Calculated properties

crystal & system & functional & remark & energy barrier for permeation from the gas phase to the highest saddle point on the most favourable path through the glass, median across 5 simulation cells [eV] & activation energy for diffusion, from the most stable site to the top of the easiest path through the glass (median of 5 cells) [eV] \\
\hline
amorphous SiO2 & one CH4 molecule & r2SCAN on r2SCAN+rVV10 geometries & not checked against measurements; a learned potential made the glass & 1.72 & 1.77 \\